First-principles data

Within DFT-PBEsol, SrCaMg4As2P2 [Cmmm] (remark: doubtful: the cell and its end members may not have kept one structure) is found to have a mixing enthalpy with respect to Cmmm SrMg2AsP and Cmmm CaMg2AsP of 1.551 meV per atom.